Within B3LYP, ScGaO3 (R3m, rhombohedral) is found to have a theoretical Eg of 4.0 eV. Ge2H6O2S (Cmcm, orthorhombic) (-0.75% strain applied along the [010] axis) was studied in rVV10 (remark: doubtful), where its hole effective mass (harmonic mean over directions) equals 1.182 m_e. Within PBEsol, Zn4Cd4Se7Te (Pmm2, orthorhombic) is found to have an electron effective mass m* of 0.06 m_e. Pu2C3-type Y2C3 (pressurized to 8 GPa) was studied in vdW-DF3-opt1, where its average DOS within approximately ±0.4 eV of the Fermi level equals 0.349 states/eV per atom. In the lab, unstrained CrSi2 (P6222) shows a band gap of 0.3 eV (300 K). Within HSE06, C40 CrSi2 (P6222, hexagonal) (+1% strain applied along the [0001] axis) is found to have a theoretical Eg of 1.2 eV. AlCrF6 (Fm-3m, cubic) was studied in LDA, where its highest spin moment of any atom equals 2.668 μ_B. AlPt3 (Pmmn, orthorhombic) was studied in r2SCAN, where its average DOS within approximately ±0.2 eV of the Fermi level equals 0.801 states/eV per atom. NbZnAgO4 (I-4, tetragonal) ((001) in-plane biaxial strain of -1.5%) was studied in SG4, where its theoretical Eg (direct) equals 2.513 eV.